crystal  symmetry  method  result
Mg<sub>5</sub>In<sub>3</sub>  Cmmm  r2SCAN  average Bader charge of Mg 1.31 e; average Bader charge of In -2.18 e
SrMg<sub>30</sub>MnO<sub>32</sub>  P4/mmm  r²SCAN+U  average Bader charge of Sr 1.46 e; average Bader charge of Mg 1.74 e; average Bader charge of Mn 1.46 e; average Bader charge of O -1.73 e
Cs<sub>2</sub>VTeSe<sub>2</sub>  C2/m  r²SCAN+rVV10  average Bader charge of Cs 0.79 e; average Bader charge of V 1.31 e; average Bader charge of Te -0.92 e; average Bader charge of Se -0.99 e
Ca16PdAl12  Cm  r2SCAN  average Bader charge of Ca 1.09 e; average Bader charge of Pd -2.33 e; average Bader charge of Al -1.25 e
KNpO<sub>4</sub>  P2<sub>1</sub>/c  r2SCAN  average Bader charge of K 0.89 e; average Bader charge of Np 2.96 e; average Bader charge of O -0.96 e
TiWP2  P-3m1  r2SCAN  average Bader charge of Ti 1.41 e; average Bader charge of W 1.04 e; average Bader charge of P -1.22 e
Mg2Pd4SnSb  R-3m  r2SCAN  average Bader charge of Mg 1.62 e; average Bader charge of Pd -0.90 e; average Bader charge of Sn 0.32 e; average Bader charge of Sb 0.02 e
Y<sub>3</sub>Sc  Cmcm  r2SCAN  average Bader charge of Y 0.22 e; average Bader charge of Sc -0.46 e